(10-12) GB in Ru with S and O interstitials at sites 1 and 3 respectively by r²SCAN (on a learned potential's structure) -> area-specific resistance (ASR) 0.934 fΩ m²